First-principles data

Within DFT-LDA, rock-salt CdTe (Fm-3m) (+1% biaxial strain in the (001) plane) is found to have an average Fermi velocity of 5.557 10⁵ m/s. Within PET-OMat-S (machine-learned potential), CrMoN₂ (P4/mmm, #123) (remark: without LO-TO splitting) is found to have a top zone-centre optical mode of 450 cm⁻¹. LaAgO2 (R-3m) was studied in r²SCAN, where its electron band mass equals 0.77 mₑ. GaAl2B2N5 (R3m) (-3.6% uniaxial strain along [0001], other dimensions held) was studied in GGA-PBE, where its lowest Γ-point phonon frequency excluding acoustic modes (imaginary reported as negative) equals 109.8 cm⁻¹, its relative permittivity εr (electronic contribution, averaged over directions) equals 4.945, its direction-averaged n(0) equals 2.224 and its signed birefringence (nε − nω) equals -0.075.